crystal & symmetry & system & method & result \\
\hline
FePt$_{4}$Ni$_{3}$(1 0 0) slab & I4/mmm & 5.7 Å film & HSE06 & theoretical electronic band gap 0.00 eV \\
Ca$_{2}$Mg$_{3}$Y & P4/mmm & - & HSE06 & D(E) averaged from about 0.2 eV below to about 0.2 eV above E$_{F}$ 0.775 states/eV per atom \\